We ran HSE06@PBE on orthorhombic Ga₂InN₃(100) surface (Cmc2₁) (t_film = 9.9 Å) and found that its electron affinity χ is 4.5 eV.